Zn$_{2}$SeTe in C2/m, #12; rev-vdW-DF2; ⟨d$_{NN}$⟩ (Zn site, 5-fold coordination): 2.728 Å